Computed values

Calculations on adsorbed atomic Cl on the (0001) surface of Ru (P63/mmc) (unreconstructed, with the A step (close-packed, with a square microfacet), on the vicinal (01-19) surface with terraces 10.5 Å wide on average, between A and B steps in turn, one Cl per 8.1 Å of step, with Cl in the terrace's middle, in an fcc hollow, bonded to 3 Ru of the terrace) with PBEsol yield a Δz above the unrelaxed top layer of the terrace of 1.83 angstrom and a minimum Cl-Ru distance of 2.43 angstrom.
With rev-vdW-DF2, we obtain for the H-transfer step from adsorbed SiH2F2 to the Ir(211) surface, SiH2F2* → SiHF2* + H* (remark: this method missed its lab check; it probably has a faster way to split; the saddle is mainly another motion than the bond's breaking) an activation energy (Ea) relative to the adsorbed reactant state of 0.07 eV and an energy of the activated complex relative to the reactant in the gas phase of -0.25 eV.
With ωB97M-V/SMD//B3LYP-D4 with no outer waters, we obtain for the [In(HS)(H2O)5]²⁺ complex in water (distorted octahedral, singlet; ligand, in any protonation state: sulfide) a Wiberg bond order from In to HS of 0.88, a smallest WBI between In and a coordinated water molecule of 0.28 and a max. WBI(In–OH2) of 0.29.
With HSE06-D3(BJ)//r²SCAN+rVV10 with a ωB97M-V cluster correction, we obtain for the reaction H2S(g) → SH* + H* (dissociative adsorption) at the two atoms of one dimer (bare Ge and bare Ge) on H-terminated Ge(001)-(2×1) except at the reaction site (2.56 nm² cell) (remark: r2SCAN+rVV10 missed its lab check on barriers) a transition-state energy relative to the adsorbed state of 0.50 eV, a transition-state energy relative to the separated reactants of -0.20 eV and an activation energy of the reverse reaction of 1.72 eV.
Calculations on an O atom (bonded to 1 In and 3 Zn; 3.17 Å from the defect) at an O vacancy (charge 0; the missing O was bonded to 2 In and 2 Zn; nearest metals Zn at 1.6 Å, In at 2.0 Å, Zn at 2.1 Å, In at 2.3 Å and Zn at 3.4 Å) in indium zinc oxide (amorphous, 1 In per 1 Zn) with HSE06 on r²SCAN geometries (remark: such values missed their lab check; a learned potential made the glass; it may ionize in a larger cell) yield a ¹⁷O quadrupole coupling constant (C_Q) of -1.88 MHz.
Calculations on the reaction O-[C3H9Si]* + MoCl5 → O-MoCl4* + [C3H9Si]Cl at a full inhibitor layer of (dimethylamino)trimethylsilane (bound by SiMe3(NMe2) + H* → SiC3H9* + C2H7N; 2.8 per nm²) on Cu2O(100) with 5.6 bridging OH/nm² (model of native copper oxide) (1.43 nm² cell) with rev-vdW-DF2//r²SCAN+rVV10 (remark: not checked against measurements; an unconfirmed saddle; its electronic state is in doubt; the adsorbed precursor is ionized, so this holds only at about one per cell) yield a ΔE‡ (from the adsorbed state) of 3.03 eV.
Calculations on an O atom (bonded to 2 In and 1 Ga; to 3 In and 1 Ga without the defect; 1.49 Å from the defect) at interstitial H (charge -1; as a hydroxyl; nearest metals Ga at 2.4 Å, In at 2.5 Å, Ga at 2.6 Å, In at 2.6 Å and In at 2.7 Å) in indium gallium oxide (amorphous, 2 In per 1 Ga) with LAK on r²SCAN geometries (remark: such values missed their lab check; a learned potential made the glass; metals trap two of the electrons, and in HSE06 such forms are almost never as stable as charge +1) yield a ¹⁷O quadrupole coupling constant (C_Q) of 2.96 MHz.
Calculations on an O atom (bonded to 2 In and 1 Ga; 2.87 Å from the defect) at interstitial H (charge +1; as a hydroxyl; nearest metals Ga at 2.3 Å, Zn at 2.4 Å, Ga at 2.8 Å, In at 3.1 Å and Zn at 3.2 Å) in amorphous oxide with a metal composition of In:Ga:Zn = 4:2:3 with LAK on r²SCAN geometries (remark: such values missed their lab check; a learned potential made the glass) yield a ¹⁷O quadrupole coupling constant (C_Q) of 2.99 MHz.
With PBEsol in Quantum ESPRESSO on r²SCAN+rVV10 geometries, we obtain for a free-standing brookite TiO2(001) slab with 6 cation layers (indexed on a 9.2 × 5.4 × 5.1 Å cell, at +2% biaxial strain, bare) (remark: not checked against measurements) a surface energy (mean of both faces, relative to the equally strained crystal) of 1.0 J/m2.
With HSE06 (partly with r²SCAN force constants) + T-matrix and Boltzmann transport, we obtain for Zn substituting for B in c-boron nitride (charge +1, 2 unpaired electrons, no free-carrier scattering, 1e20 defects/cm³) (remark: the same calculation in r2SCAN missed its lab check on dopants that give free carriers; leaves out scattering by the defect's spin or reorientation; rough, as its spin state depends on the k-points) a mean phonon-defect scattering rate at 3 THz (mass perturbation only) of 0.50 ns⁻¹, a mean phonon-defect scattering rate at 4 THz (mass perturbation only) of 1.9 ns⁻¹, a mean phonon-defect scattering rate at 6 THz (mass perturbation only) of 20 ns⁻¹, a mean phonon-defect scattering rate at 8 THz (mass perturbation only) of 240 ns⁻¹, a mean phonon-defect scattering rate at 12 THz (mass perturbation only) of 130 ns⁻¹ and a mean phonon-defect scattering rate at 16 THz (mass perturbation only) of 67 ns⁻¹.
Calculations on an O atom (bonded to C, and to Hf of the surface) of intact adsorbed HCOOH on bare monoclinic HfO2(-111) (coverage 0.76 per nm²) with PBEsol ΔSCF on r²SCAN+rVV10 geometries (remark: its lab check passed, but had no case like this; at best metastable, as a reacted form is lower) yield an EB(O 1s) (adsorbate-free surface E_vac = 0, calibrated to one experimental line) of 536.47 eV and a XPS chemical shift of O 1s from the substrate component of 0.81 eV.
With transition-state theory on r²SCAN+rVV10, we obtain for the reaction Si-H* + Mo(cht)(CO)3 → Si-Mo(CO)3(cht·H)* (Mo(cht)(CO)3 = tricarbonyl(cycloheptatriene)molybdenum) on Si(100)-(2×1), with one H on each dimer atom (1.18 nm² cell, gas at 10 Pa) (remark: this method missed its lab check on sticking probabilities; the product can fall back, so it assumes a further step that takes 1 s) a lg(r_net / s⁻¹) per site, competing pathways excluded, T = 150 °C of -13.0, a lg(r_net / s⁻¹) per site, competing pathways excluded, T = 250 °C of -13.3, a lg(r_net / s⁻¹) per site, competing pathways excluded, T = 350 °C of -13.5 and a lg(r_net / s⁻¹) per site, competing pathways excluded, T = 450 °C of -13.6.